Computed values

Calculations on trigonal Cu2CrO2 in P-3m1, trigonal with HSE06 (remark: not the ground state) yield a lowest Γ-point phonon frequency excluding acoustic modes (imaginary reported as negative) of 52.14 cm-1.
With PET-OMat-S (machine-learned potential), we obtain for Sc6As2PSe3 in C2/m (-1.2% uniaxial strain along [100]) a lowest Γ-point phonon frequency excluding acoustic modes (imaginary reported as negative) of 89.87 cm-1.